{"formula": "LuS(100)/CaS(100) interface", "xc": "r2SCAN+rVV10 with HSE06 band edges", "remark": "this method failed a lab check: a barrier's change between two metals on one substrate", "n-type barrier height [eV]": 0.28, "p-type barrier height [eV]": 3.12}